silanol-terminated SiO₂ (α-cristobalite, (101) face) with 4.9 single ≡Si–OH sites per nm², surface O atom (bonded to Si, and to Ru of the adsorbate; 0.5 Å below the adsorbate-free surface's top heavy atom) beside the adsorbed product of the step O-Ru(C5H5)(CO)2* + H2O → O-Ru(OH)(CO)2* + CpH (earlier: RuCpEt(CO)2 binds at O-H and loses Et as C2H6), surface coverage 0.61 nm⁻² | HSE06 ΔSCF on r²SCAN+rVV10 geometries (remark: its lab check passed, but had no case like this; the product may have lower forms) | core-level O 1s binding energy (from the vacuum level of the adsorbate-free surface, calibrated to one measured line): 536.31 eV | core-level O 1s binding-energy shift (relative to the substrate's own line): -1.64 eV